First-principles data

At the r²SCAN ΔSCF on HSE06 geometries level, an N atom (bonded to 2 Si at 1.62 to 1.65 Å with an angle of 132°; 3.8 Å from the defect's centre; 2.6 Å into the amorphous Si3N4 from the interface) at a Si dangling bond (backed by two N and one O) with As in place of the Si (charge -2; at the interface) in a stack of SiO2 on Si3N4 (remark: atoms' shifts narrowly missed their lab check; one small model of the interface) shows a N 1s core-level shift (CLS) referenced to the same atom in the defect-free cell of -2.99 eV.